Calculated properties

| Formula | Space group | Theory | Formation enthalpy [eV/atom] |
|---|---|---|---|
| NaLi3N | P3m1 | r²SCAN+rVV10 | -0.3 |